Co5Ni2 (space group No. 12)
functional: DFT-HSE06
DOS within ~0.2 eV of E_F: 0.354 states/eV per atom
spin polarization around the Fermi energy: -46.08 %
largest single-site spin moment (m_max): 2.117 Bohr magnetons

Ti4InSiC2(11-20) surface (space group No. 187), thickness t = 7.7 Å
functional: DFT-PBEsol
DOS within ~0.2 eV of E_F: 0.593 states/eV per atom

Hf2Zn(100) surface (space group No. 139), thickness t = 6.4 Å
functional: r²SCAN+SOC
DOS within ~0.2 eV of E_F: 1.270 states/eV per atom

Sc5Co4Pd (space group P4/mmm), (101) surface, 9.1 Å film
functional: DFT-r2SCAN
DOS within ~0.2 eV of E_F: 0.766 states/eV per atom

Ca2PdAu, (110) film, ca. 10 Å thick, outermost calcium exchanged for magnesium
functional: optB88-vdW
remark: doubtful
DOS within ~0.2 eV of E_F: 0.396 states/eV per atom

LaYInGa (space group No. 99)
functional: DFT-HSE06
DOS within ~0.2 eV of E_F: 0.460 states/eV per atom
mean magnitude of the group velocity on the Fermi surface: 5.052 10⁵ m/s

TiPd7 (space group I4/mmm), (100) surface, 5.8 Å film
functional: DFT-r2SCAN
DOS within ~0.2 eV of E_F: 0.848 states/eV per atom

Ca3Cu4Si2 (space group C2/m)
functional: DFT-PBEsol
DOS within ~0.2 eV of E_F: 0.429 states/eV per atom
VRH shear modulus G: 26.30 GPa
E_VRH: 68.69 GPa
Hill-averaged Poisson ratio: 0.306
isotropic aggregate V_P: 4.739 km s⁻¹
transverse sound velocity v_t of the polycrystalline aggregate: 2.505 km s⁻¹

RhZn2Al6(10-10) surface (space group No. 189), thickness t = 6.1 Å
functional: HSE03
DOS within ~0.2 eV of E_F: 0.364 states/eV per atom

ZrInSeS (space group R3m), (11-20) surface, 5.4 Å film
functional: DFT-PBEsol
DOS within ~0.2 eV of E_F: 0.391 states/eV per atom

GdPt2In, (10-10) film, ca. 8 Å thick, outermost gadolinium exchanged for lanthanum
functional: DFT-PBEsol
DOS within ~0.2 eV of E_F: 0.498 states/eV per atom
spin polarization around the Fermi energy: 0.70 %
largest single-site spin moment (m_max): 6.929 Bohr magnetons

Pb2CGe (space group No. 160)
functional: DFT-r2SCAN
DOS within ~0.2 eV of E_F: 0.222 states/eV per atom
mean magnitude of the group velocity on the Fermi surface: 5.758 10⁵ m/s

TiRh5Ga4(110) surface (space group No. 123), thickness t = 8.3 Å
functional: HSE12s
DOS within ~0.2 eV of E_F: 0.339 states/eV per atom

PdNi4Cu4(001) surface (space group No. 139), thickness t = 7.1 Å
functional: optPBE-vdW
DOS within ~0.2 eV of E_F: 1.133 states/eV per atom
largest single-site spin moment (m_max): 0.533 Bohr magnetons

Mn3Fe2Co(010) surface (space group No. 35), thickness t = 3.9 Å
functional: DFT-HSE06
DOS within ~0.2 eV of E_F: 0.447 states/eV per atom
spin polarization around the Fermi energy: -45.09 %
largest single-site spin moment (m_max): 3.910 Bohr magnetons

Ni8Sb(100) surface (space group No. 139), thickness t = 11.3 Å
functional: HSE12s
DOS within ~0.2 eV of E_F: 0.201 states/eV per atom
spin polarization around the Fermi energy: -6.11 %
largest single-site spin moment (m_max): 0.968 Bohr magnetons

Ba3Sr(001) surface (space group No. 63), thickness t = 13.7 Å
functional: DFT-r2SCAN
DOS within ~0.2 eV of E_F: 1.361 states/eV per atom

BaNiGa2 (space group No. 166)
functional: DFT-HSE06
DOS within ~0.2 eV of E_F: 0.615 states/eV per atom
mean magnitude of the group velocity on the Fermi surface: 5.176 10⁵ m/s

MgIrZn2 (space group I4/mmm)
functional: r²SCAN+SOC
DOS within ~0.2 eV of E_F: 0.349 states/eV per atom
mean magnitude of the group velocity on the Fermi surface: 6.821 10⁵ m/s

Fe4Co(010) surface (space group No. 69), thickness t = 7.9 Å
functional: r²SCAN+rVV10
DOS within ~0.2 eV of E_F: 0.722 states/eV per atom
spin polarization around the Fermi energy: -61.83 %
largest single-site spin moment (m_max): 3.024 Bohr magnetons

MnTa2S6 (space group C2/m), sheet, 2 layers
functional: HSE06+D3(BJ)
DOS within ~0.2 eV of E_F: 0.125 states/eV per atom
spin polarization around the Fermi energy: -81.41 %
largest single-site spin moment (m_max): 2.114 Bohr magnetons

BaAl2Si2(101) surface (space group No. 139), thickness t = 16.0 Å
functional: DFT-HSE06
DOS within ~0.2 eV of E_F: 0.207 states/eV per atom

MgTiCuIn(110) surface (space group No. 99), thickness t = 6.4 Å
functional: DFT-r2SCAN
DOS within ~0.2 eV of E_F: 0.919 states/eV per atom

ScV2Ga4(101) surface (space group No. 139), thickness t = 16.0 Å
functional: DFT-r2SCAN
DOS within ~0.2 eV of E_F: 0.638 states/eV per atom